Task: estimate the DFT-r2SCAN result for the Al_{Ge}-Si_{Ge} complex in alpha-quartz germanium dioxide (charge -1, C1 symmetry, atom: the defect's Al, with 4 O as neighbours).
Answer: single-atom (Einstein) wavenumber (stiffest axis, with all other atoms held) 573 cm-1, single-atom (Einstein) wavenumber (middle axis, with all other atoms held) 523 cm-1 and single-atom (Einstein) wavenumber (softest axis, with all other atoms held) 517 cm-1

Q: What does DFT-r2SCAN give for the Zn_{Si}-Liᵢ complex in c-silicon (charge 0, nearly C3v symmetry, atom: the defect's Li, with 1 Zn and 9 Si as neighbours) (remark: a nearby empty level may soften the modes too much)?
A: The single-atom (Einstein) wavenumber (stiffest axis, with all other atoms held) is 422 cm-1, the single-atom (Einstein) wavenumber (middle axis, with all other atoms held) is 385 cm-1, the single-atom (Einstein) wavenumber (softest axis, with all other atoms held) is 381 cm-1 and the single-atom (Einstein) wavenumber (stiffest axis, with all other atoms held, 64-site cell, one k-point) is 420 cm-1.

Q: What does DFT-r2SCAN give for the N_{O}-Ta_{Hf} complex in HZO in Pc (polar orthorhombic phase, Hf and Zr in alternate (001) planes, charge -2, at a 4-fold site of O, C1 symmetry, atom: the defect's N, with 1 Ta, 2 Zr, 1 Hf and 4 O as neighbours)?
A: The single-atom (Einstein) wavenumber (stiffest axis, with all other atoms held) is 693 cm-1, the single-atom (Einstein) wavenumber (middle axis, with all other atoms held) is 565 cm-1 and the single-atom (Einstein) wavenumber (softest axis, with all other atoms held) is 531 cm-1.

Task: estimate the RPBE at r²SCAN's lattice result for O on C's site in C in Fd-3m (charge -1, Cs but nearly C2v symmetry, atom: the defect's O, with 2 C as neighbours).
Answer: single-atom (Einstein) wavenumber (stiffest axis, with all other atoms held) 801 cm-1

Q: What does DFT-r2SCAN give for the C_{N}-Si_{Al} complex in wurtzite aluminum nitride in P6₃mc (charge 0, Cs symmetry, atom: the defect's Si, with 1 C and 3 N as neighbours)?
A: The single-atom (Einstein) wavenumber (stiffest axis, with all other atoms held) is 588 cm-1, the single-atom (Einstein) wavenumber (middle axis, with all other atoms held) is 512 cm-1 and the single-atom (Einstein) wavenumber (softest axis, with all other atoms held) is 505 cm-1.

Q: What does DFT-r2SCAN give for P on In's site next to P on In's site in zinc-blende InP in F-43m (charge -2, C1 symmetry, atom: one of the defect's two P, with 3 P as neighbours) (remark: further local modes may be missing)?
A: The single-atom (Einstein) wavenumber (stiffest axis, with all other atoms held) is 383 cm-1, the single-atom (Einstein) wavenumber (middle axis, with all other atoms held) is 361 cm-1 and the single-atom (Einstein) wavenumber (softest axis, with all other atoms held) is 254 cm-1.

Task: estimate the DFT-r2SCAN result for the Al_{Si}-C_{Si} complex in 3C-silicon carbide (3C polytype, charge -1, Cs symmetry, atom: the defect's C, with 4 C as neighbours).
Answer: single-atom (Einstein) wavenumber (stiffest axis, with all other atoms held) 716 cm-1, single-atom (Einstein) wavenumber (middle axis, with all other atoms held) 674 cm-1 and single-atom (Einstein) wavenumber (softest axis, with all other atoms held) 670 cm-1

Task: estimate the RPBE at r²SCAN's lattice result for the Si_{Zr}-Va_{O} complex in monoclinic zirconia in P2₁/c (charge 0, at a 3-fold site of O, C1 symmetry, atom: the defect's Si, with 3 O as neighbours).
Answer: single-atom (Einstein) wavenumber (stiffest axis, with all other atoms held) 452 cm-1

Q: What does DFT-r2SCAN give for the Al_{Zn}-Na_{Zn} complex in sphalerite (zinc sulfide) (charge 0, Cs symmetry, atom: the defect's Al, with 4 S as neighbours) (remark: the defect has a further local mode, which wasn't calculated)?
A: The single-atom (Einstein) wavenumber (stiffest axis, with all other atoms held) is 381 cm-1, the single-atom (Einstein) wavenumber (middle axis, with all other atoms held) is 352 cm-1 and the single-atom (Einstein) wavenumber (softest axis, with all other atoms held) is 344 cm-1.

Q: What does PBEsol at r²SCAN's lattice give for the P_{Si}-Sn_{Si} complex in alpha-quartz silica in P3₂21 (charge 0, C1 symmetry, atom: the defect's P, with 4 O as neighbours)?
A: The single-atom (Einstein) wavenumber (stiffest axis, with all other atoms held) is 794 cm-1.

Q: What does DFT-r2SCAN give for the Al_{Si}-Al_{Si} complex in sinoite (disilicon dinitride oxide) (charge 0, C1 symmetry, atom: the defect's Al, with 1 O and 3 N as neighbours) (remark: a nearby empty level may soften the modes too much)?
A: The single-atom (Einstein) wavenumber (stiffest axis, with all other atoms held) is 587 cm-1, the single-atom (Einstein) wavenumber (middle axis, with all other atoms held) is 492 cm-1 and the single-atom (Einstein) wavenumber (softest axis, with all other atoms held) is 441 cm-1.

Task: estimate the RPBE at r²SCAN's lattice result for Si on Hf's site next to Y on Hf's site in HfSiO4 in I41/amd (charge -2, C1 symmetry, atom: the defect's Si, with 3 O as neighbours).
Answer: single-atom (Einstein) wavenumber (stiffest axis, with all other atoms held) 431 cm-1